| crystal | system | method | remark | result |
|---|---|---|---|---|
| diffusion of Cl in bulk bcc Mo | - | DFT-r2SCAN | this method missed its lab check | Ea (diffusion, incl. any defect formation) 3.07 eV |
| Cu self-diffusion along the coincidence interface of Cu(111) with two sheets of 2H-MoS2 | lattices matched 19:12 by surface cells, in-plane rotation 6.6°, MoS2 lattice strained to fit by -0.2% and -0.2% | RPBE+D4 | the same calculation in r2SCAN missed its lab check; an idealized interface | activation energy Q for diffusion parallel to [-101], incl. any defect formation 1.52 eV; activation energy Q for diffusion parallel to [1-21], incl. any defect formation 1.52 eV; activation energy difference relative to bulk diffusion, along the easiest direction -1.00 eV |
| tantalum grain boundary diffusion in fcc copper at the Σ9 (221)[1-10] symmetric tilt GB | - | RPBE | the same calculation in r2SCAN missed its lab check | activation energy Q for diffusion parallel to [1-10], incl. any defect formation 1.11 eV; activation energy Q for diffusion parallel to [11-4], incl. any defect formation 1.17 eV |
| intergranular nitrogen diffusion along the Σ3(111)[1-10] symmetrical tilt boundary in fcc rhodium | - | RPBE | the same calculation in r2SCAN missed its lab check | activation energy Q for diffusion parallel to [1-10], incl. any defect formation 0.99 eV; activation energy Q for diffusion parallel to [11-2], incl. any defect formation 0.99 eV; activation energy difference relative to bulk diffusion, along the easiest direction -0.14 eV; activation energy in the easiest direction minus the bulk value, plus the segregation energy -0.14 eV |